Simulation summary

## Ni₄CuSn [C2/m]
DFT (r2SCAN) results
elastic constant (C44): 98.9 GPa
elastic constant (C55): 56.8 GPa
elastic constant (C66): 92.0 GPa
elastic constant (C15): 28.2 GPa
elastic constant (C25): 2.5 GPa
elastic constant (C35): -23.3 GPa

## Ca2CuF6 [Cmce]
DFT (r2SCAN) results
elastic constant (C44): 41.1 GPa
elastic constant (C55): 35.5 GPa
elastic constant (C66): 33.8 GPa

## SrMgIn2Ga2 [P-3m1]
DFT (r2SCAN) results
elastic constant (C11): 57.6 GPa
elastic constant (C12): 49.2 GPa
elastic constant (C13): 21.8 GPa
elastic constant (C33): 64.8 GPa
elastic constant (C44): 23.7 GPa
elastic constant (C14): 5.8 GPa

## ScNbAl4 [F-43m]
DFT (r2SCAN) results
elastic constant (C11): 269 GPa
elastic constant (C12): 48.7 GPa
elastic constant (C44): 99.3 GPa

## YbSb₂S₄ [Pnma]
DFT (r2SCAN) results
elastic constant (C11): 49.3 GPa
elastic constant (C12): 29.0 GPa
elastic constant (C13): 8.1 GPa
elastic constant (C22): 82.8 GPa
elastic constant (C23): 25.8 GPa
elastic constant (C33): 38.7 GPa

## MnRh6Zn5 [Cmmm]
DFT (r2SCAN) results
elastic constant (C44): 117 GPa
elastic constant (C55): 116 GPa
elastic constant (C66): 52.0 GPa

## K₄Bi₂O₅ [P1̄]
DFT (r2SCAN) results
elastic constant (C44): 18.8 GPa
elastic constant (C55): 17.8 GPa
elastic constant (C66): 14.6 GPa
elastic constant (C14): -0.2 GPa
elastic constant (C15): 1.0 GPa
elastic constant (C16): 0.7 GPa

## Zr₂Nb₂Rh [I4/mmm]
DFT (r2SCAN) results
elastic constant (C11): 223 GPa
elastic constant (C12): 116 GPa
elastic constant (C13): 114 GPa
elastic constant (C33): 237 GPa
elastic constant (C44): 46.2 GPa
elastic constant (C66): 39.9 GPa